Calculated properties

At the SevenNet-0 (machine-learned potential) level, ordered Sn0.125Ge0.125Si0.75O2 (space group C2) shows a mean atomic volume of 16.0 Å³ per atom.